Computed values

With DFT-HSE06, we obtain for a pair made of silicon replacing boron and a boron vacancy (Si(B)–V(B)) in h-boron nitride (at the measured lattice, charge -3, spin 1/2, about C1 symmetry, nucleus: B with 4 N at 1.54 to 1.57 Å, 2.94 Å from the atom with the most spin) (remark: in a test radical the isotropic part was over 25% off the all-electron value) a boron-11 hyperfine tensor eigenvalue closest to zero of 21.2 MHz, a principal ¹¹B hyperfine coupling constant with the second-largest absolute value of 21.3 MHz, a ¹¹B principal hyperfine component A_zz (largest in magnitude) of 30.4 MHz and a core polarisation term of the ¹¹B isotropic HFCC of -2.39 MHz. With DFT-HSE06, we obtain for a pair made of boron replacing silicon and antisite silicon on the hafnium sublattice (B(Si)–Si(Hf)) in HfSiO4 (hafnium(IV) silicate) (space group #141) (charge 0, spin 1/2, about C1 symmetry, nucleus: B with 3 O at 1.38 to 1.39 Å, part of the defect, 3.07 Å from the atom with the most spin) (remark: a lower, rearranged state exists; in a test radical the isotropic part was over 25% off the all-electron value) a boron-11 hyperfine tensor eigenvalue closest to zero of -0.78 MHz, a principal ¹¹B hyperfine coupling constant with the second-largest absolute value of -0.81 MHz, a ¹¹B principal hyperfine component A_zz (largest in magnitude) of 1.27 MHz and a core polarisation term of the ¹¹B isotropic HFCC of 0.02 MHz. With DFT-HSE06, we obtain for a pair made of boron replacing silicon and the lithium interstitial (B(Si)–Li(i)) in α-quartz silicon(IV) oxide (charge -1, spin 1/2, about C1 symmetry, nucleus: B with 4 O at 1.43 to 1.50 Å and 1 Li at 2.42 Å, part of the defect, 4.84 Å from the atom with the most spin) (remark: this charge is never the stable one; in a test radical the isotropic part was over 25% off the all-electron value) a boron-11 hyperfine tensor eigenvalue closest to zero of 0.22 MHz, a principal ¹¹B hyperfine coupling constant with the second-largest absolute value of 0.36 MHz, a ¹¹B principal hyperfine component A_zz (largest in magnitude) of 1.40 MHz and a core polarisation term of the ¹¹B isotropic HFCC of 0.04 MHz.